Computed values

a-HfO₂ (6.7 OH/nm²), reaction [C4H9S]* + ZrCp(NMe2)3 → NMe2* + [C4H9S]Zr(C5H5)(NMe2)2 (ZrCp(NMe2)3 = (cyclopentadienyl)tris(dimethylamido)zirconium) at a full inhibitor layer of butanethiol (bound by BuSH + OH* → C4H9S* + H2O; 3.3 per nm²), 1.19 nm² cell | ωB97M-V//r2SCAN+rVV10 (remark: not checked against measurements; one patch of a glass that a learned potential made) | reaction energy (from the separated reactants to the adsorbed products): -0.67 eV | reaction energy (from the separated reactants to the separated products): 0.25 eV
methylated a-SiO₂ representing SiOCH, with surface densities of 2.8 nm⁻² for Si-CH₃ and 1.4 nm⁻² for OH, reaction O-H* + Ir(MeCp)(chd) → O-Ir(chd)* + MeCpH (Ir(MeCp)(chd) = (1,3-cyclohexadiene)(methylcyclopentadienyl)iridium), 1.45 nm² cell | ωB97M-V//r2SCAN+rVV10 (remark: not checked against measurements; one patch of a glass that a learned potential made; the slab may have a lower form) | reaction energy (from the separated reactants to the adsorbed products): 0.21 eV | reaction energy (from the separated reactants to the separated products): 1.53 eV | reaction energy (from the separated reactants to the separated products, with the surface annealed): 1.32 eV | desorption energy of the gaseous product: 1.32 eV
amorphous WO3 with 4.1 OH per nm² (a model of tungsten's native oxide), carrying the product of O-H* + Mo(cht)(CO)3 → O-Mo(CO)3(cht·H)*, reaction Mo(CO)3(cht·H)* + H2 → MoH(CO)3(cht·H)* + H* (with that H on an atom that held the fragment), 1.46 nm² cell | r2SCAN+rVV10 (remark: not checked against measurements; a product has no bond to the surface, and might desorb; one patch of a glass that a learned potential made; other bonds change too; the precursor's own reaction is doubtful) | reaction energy (from the separated reactants to the adsorbed products): 0.08 eV
clean Ta(110), reaction MoF6 → MoF4* + F* + F* (in which further bonds part too), 1.23 nm² cell | rev-vdW-DF2//r2SCAN+rVV10 (remark: not checked against measurements; other bonds change too) | reaction energy (from the separated reactants to the adsorbed products): -7.02 eV
OH-terminated a-MoO₃ (4.1 OH/nm²) as a model for molybdenum native oxide, reaction O-[C3H9Si]* + MoCl5 → O-MoCl4* + [C3H9Si]Cl at a full inhibitor layer of (dimethylamino)trimethylsilane (bound by SiMe3(NMe2) + H* → SiC3H9* + C2H7N; 2.7 per nm²), 1.46 nm² cell | optB88-vdW//r2SCAN+rVV10 (remark: not checked against measurements; one patch of a glass that a learned potential made) | reaction energy (from the separated reactants to the adsorbed products): 0.16 eV | reaction energy (from the separated reactants to the separated products): 0.07 eV
hexagonal-phase La₂O₃(0001) hydroxylated to 10.0 OH groups/nm², reaction Ru(EtCp)2 → Ru(EtCp)* + EtCp* (Ru(EtCp)2 = bis(ethylcyclopentadienyl)ruthenium), 1.20 nm² cell | r2SCAN+rVV10 (remark: not checked against measurements; the slab has a lower form; the surface has many forms, and lower ones may exist) | reaction energy (from the separated reactants to the adsorbed products, with the surface annealed): 1.28 eV
NiAl(110) (clean surface), reaction MoCl5 → MoCl4* + Cl* at a full inhibitor layer of butanethiol (bound by BuSH → C4H9S* + ½ H2; 6.5 per nm²), less one molecule per cell,, 0.92 nm² cell | optB88-vdW//r2SCAN+rVV10 (remark: not checked against measurements; the inhibitors move aside, over an unknown barrier; the reference layer relaxed to a lower form) | reaction energy (from the separated reactants to the adsorbed products): -0.72 eV
Si(100)-2×1:Cl, with a single Cl on every dimer atom, reaction Ru(PhEt)(Et-chd) → Ru(PhEt)* + Et-chd (Ru(PhEt)(Et-chd) = (1-ethyl-1,4-cyclohexadiene)(ethylbenzene)ruthenium), 1.18 nm² cell | optB88-vdW//r2SCAN+rVV10 (remark: not checked against measurements) | reaction energy (from the separated reactants to the adsorbed products): 0.54 eV | reaction energy (from the separated reactants to the separated products): 1.24 eV | desorption energy of the gaseous product: 0.71 eV
Si₀.₅Ge₀.₅(100):OH,H with OH on Si and H on Ge in each dimer, alternating sides along the row, reaction Ge-H* + Ru(EtCp)2 → Ge-Ru(EtCp)* + EtCpH (Ru(EtCp)2 = bis(ethylcyclopentadienyl)ruthenium) at a full inhibitor layer of (dimethylamino)trimethylsilane (bound by SiMe3(NMe2) + H* → SiC3H9* + C2H7N; 3.3 per nm²), less one molecule per cell,, 1.22 nm² cell | HSE06-D3(BJ)//r2SCAN+rVV10 (remark: not checked against measurements; one random arrangement of the alloy) | reaction energy (from the separated reactants to the adsorbed products): 1.23 eV
TiN(100) (clean surface), reaction C5H9O2* → C4H9* + CO2 at a full inhibitor layer of pivalic acid (bound by tBuCOOH → C5H9O2* + ½ H2; 3.9 per nm²), 1.78 nm² cell | RPBE//r2SCAN+rVV10 (remark: r2SCAN+rVV10 missed its lab check on layers' densities and losses; the path was followed in a higher electronic state) | reaction energy (to the adsorbed products): 1.27 eV | desorption energy of the gaseous product: -0.12 eV
clean Pt(111), reaction C4H9S* + H2 → BuSH + H* at a full inhibitor layer of butanethiol (bound by BuSH → C4H9S* + ½ H2; 5.4 per nm²), 1.67 nm² cell | rev-vdW-DF2//r2SCAN+rVV10 (remark: r2SCAN+rVV10 missed its lab check on layers' densities and losses; the reference surface relaxed to a lower form) | reaction energy (from the separated reactants to the adsorbed products): 0.56 eV | reaction energy (from the separated reactants to the separated products): 1.03 eV | desorption energy of the gaseous product: 0.47 eV
clean Cu(111), reaction [C6H5N]H* + SiH2(NEt2)2 → [C6H5N]SiH2(NEt2)* + HNEt2 (SiH2(NEt2)2 = bis(diethylamino)silane) at a full inhibitor layer of aniline (bound by aniline → C6H6N* + ½ H2; 5.4 per nm²), less one molecule per cell,, 1.48 nm² cell | optB88-vdW//r2SCAN+rVV10 (remark: not checked against measurements) | reaction energy (from the separated reactants to the adsorbed products): 1.57 eV | reaction energy (from the separated reactants to the separated products): 1.35 eV
Ge(100)-(2×1), with one H on each dimer atom, reaction Ge-H* + MoOCl4 → Ge-MoOCl3* + HCl, 1.28 nm² cell | r2SCAN+rVV10 (remark: not checked against measurements) | reaction energy (from the separated reactants to the adsorbed products): -0.49 eV | reaction energy (from the separated reactants to the separated products): -0.23 eV | desorption energy of the gaseous product: 0.26 eV
4H-SiC(0001), with one H on each top Si atom, reaction Si-H* + Hf(OtBu)4 → Si-OtBu* + HfH(OtBu)3 (Hf(OtBu)4 = tetrakis(tert-butoxo)hafnium), 1.56 nm² cell | rev-vdW-DF2//r2SCAN+rVV10 (remark: not checked against measurements; on the hexagonally stacked one of this polytype's two terraces) | reaction energy (from the separated reactants to the adsorbed products): 0.10 eV | reaction energy (from the separated reactants to the separated products): 0.73 eV | desorption energy of the gaseous product: 0.63 eV
bare NiSi(010) surface, indexed in Pnma with b as the shortest axis, reaction Mo(CO)6 → Mo(CO)5* + CO*, 1.13 nm² cell | rev-vdW-DF2//r2SCAN+rVV10 (remark: not checked against measurements; the slab has a lower form) | reaction energy (from the separated reactants to the adsorbed products): -1.79 eV
wurtzite CoO(0001) with 5.7 bridging OH per nm² (a model of native cobalt oxide), reaction C4H12NOSi* + H* → C4H13NOSi at a full inhibitor layer of bis(dimethylamino)dimethylsilane (bound by SiMe2(NMe2)2 + H* → SiC4H12N* + C2H7N; 2.8 per nm²), 1.40 nm² cell | HSE06-D3(BJ)//r2SCAN+rVV10 (remark: r2SCAN+rVV10 missed its lab check on layers' densities and losses) | reaction energy (to the adsorbed products): 1.74 eV | reaction energy (to the separated products): 2.92 eV | desorption energy of the gaseous product: 1.17 eV
W(110) + (2×1)-O(3-fold hollow) at θ = 1/2, reaction MoCl5 → MoCl4* + Cl*, 1.13 nm² cell | rev-vdW-DF2//r2SCAN+rVV10 (remark: not checked against measurements) | reaction energy (from the separated reactants to the adsorbed products): -3.19 eV
β-Si3N4(0001) with 6.0 Si-H and 6.0 NH per nm², reaction N-H* + RuCp2 → N-Ru(C5H5)* + CpH (RuCp2 = bis(cyclopentadienyl)ruthenium), 1.50 nm² cell | rev-vdW-DF2//r2SCAN+rVV10 (remark: not checked against measurements; other bonds change too) | reaction energy (from the separated reactants to the separated products): 1.52 eV
hydroxylated w-ZnO(0001) with 5.6 bridging OH nm⁻², reaction O-H* + HfCl4 → O-HfCl3* + HCl at a full inhibitor layer of butanethiol (bound by BuSH + OH* → C4H9S* + H2O; 5.5 per nm²), less one molecule per cell,, 1.44 nm² cell | rev-vdW-DF2//r2SCAN+rVV10 (remark: not checked against measurements; other bonds change too; the polar slab has an unscreened field) | reaction energy (from the separated reactants to the separated products): 0.23 eV
bare Ru(10-10), reaction MoOCl4 → MoOCl3* + Cl*, 0.92 nm² cell | r2SCAN+rVV10 (remark: not checked against measurements; other bonds change too; r2SCAN+rVV10's magnetism here may be an artefact) | reaction energy (from the separated reactants to the adsorbed products, with the surface annealed): -7.27 eV
Mo(110) + (2×1)-O(3-fold hollow) at θ = 1/2, reaction HfCl4 → HfCl3* + Cl* at a full inhibitor layer of butanethiol (bound by BuSH → C4H9S* + ½ H2; 5.0 per nm²), less one molecule per cell,, 1.82 nm² cell | rev-vdW-DF2//r2SCAN+rVV10 (remark: not checked against measurements; the inhibitors move aside, over an unknown barrier; the reference layer relaxed to a lower form) | reaction energy (from the separated reactants to the adsorbed products): -0.65 eV
amorphous Al2O3 with 7.2 OH per nm², reaction C8H11O2Si* + H2 → C8H12O2Si + H* at a full inhibitor layer of trimethoxy(phenyl)silane (bound by SiPh(OMe)3 + H* → SiC8H11O2* + CH4O; 1.8 per nm²), 1.11 nm² cell | optB88-vdW//r2SCAN+rVV10 (remark: r2SCAN+rVV10 missed its lab check on layers' densities and losses; one patch of a glass that a learned potential made; the slab has a lower form) | reaction energy (from the separated reactants to the separated products): 2.59 eV
model Ru native oxide: disordered RuO₂ overlayer on Ru(0001), 3.8 OH per nm², reaction O-H* + HfCpCl3 → O-Hf(C5H5)Cl2* + HCl (HfCpCl3 = trichloro(cyclopentadienyl)hafnium), 1.57 nm² cell | optB88-vdW//r2SCAN+rVV10 (remark: not checked against measurements; a structure isn't fully relaxed; its electronic state is in doubt; one patch of a glass that a learned potential made; other bonds change too) | reaction energy (from the separated reactants to the adsorbed products): -0.59 eV | desorption energy of the gaseous product: 0.22 eV
clean Co(0001), reaction Co(CO)3(NO) → Co(CO)2(NO)* + CO*, 0.84 nm² cell | r2SCAN+rVV10 (remark: not checked against measurements) | reaction energy (from the separated reactants to the adsorbed products): -2.87 eV